First-principles data

the dissociation of adsorbed Hacac into adsorbed acac and H on Ru(10-11) (Hacac: acetylacetone (enol), acac: acetylacetonate) was studied in optB88-vdW//rev-vdW-DF2 (remark: not checked against measurements), where its reaction energy E_rxn, non-interacting separate adsorbates equals -0.78 eV.